GaAl2As3 in Pmn21 by HISS → calculated direct band gap 2.283 eV